Computed values

formula  symmetry  theory  formation energy [eV atom⁻¹]  experiment
tetragonal Na2Mg5Cu4  I4/mmm  DFT-r2SCAN  -0.01  -
K3RhCl6  P21/c  r2SCAN+rVV10  -1.75  -
orthorhombic Li2GePo3  Cmc2_1  DFT-HSE06  -0.43  -
AgBiSbAs5P8  P21/m  DFT-r2SCAN  -0.01  -
orthorhombic Zn(SeCN)2 (zinc(II) selenocyanate)  P2_12_12_1  DFT-r2SCAN  0.13  -
NaCaBi  Pnma  HSE06+D3  -0.85  -
orthorhombic Cs2BeF4 (caesium tetrafluoroberyllate)  Pnma  DFT-r2SCAN  -3.31  -
tetragonal SrGa2Se4 (strontium selenogallate)  P4/nbm  DFT-r2SCAN  -1.23  -
WC-type osmium monoboride  -  r2SCAN+rVV10  -0.26  -
tetragonal LaRuOsGe2  I-4m2  r2SCAN+rVV10  -0.61  -
Ba2GaTaO6  Fm-3m  DFT-r2SCAN  -3.01  -
FeB-type lanthanum monosilicide  -  r2SCAN+rVV10  -0.81  formation enthalpy -130 kJ/mol (298 K)
orthorhombic RaHBr  Pnma  DFT-r2SCAN  -1.57  -
cubic Tl2Sr2(CO3)3  I2_13  DFT-r2SCAN  -1.97  -
orthorhombic NbVO5  Pna2_1  DFT-r2SCAN  -2.72  -
MoO2  Pbcn  DFT-r2SCAN  -2.06  MoO2 (monoclinic, P21/c): formation enthalpy -2.031 eV/atom (298 K)
rhombohedral MgMnI4  R-3m  r2SCAN+rVV10  -1.02  -
orthorhombic Zr2Ga3  Fdd2  DFT-r2SCAN  -0.69  -
monoclinic SrSb2SeF  P2_1/m  r2SCAN+rVV10  -1.69  -
O3-NaTiS2  R-3m  DFT-PBE  -1.37  -
Y4CdTe3  Pm-3m  r2SCAN+rVV10  -1.23  -
tetragonal NiAuZn  P4mm  DFT-r2SCAN  -0.14  -
rhombohedral ZnGeF6 (zinc fluorogermanate)  R-3  DFT-r2SCAN  -2.65  -
monoclinic Cs8Hf4AsF21  C2/m  DFT-r2SCAN  -3.46  -